First-principles data

Ag3TlTiS4 (P-43m) by DFT (PBEsol) -> bulk modulus 44 GPa
Cu7Ni (Fm-3m) by PET-OMat-S (machine-learned potential) -> bulk modulus 152 GPa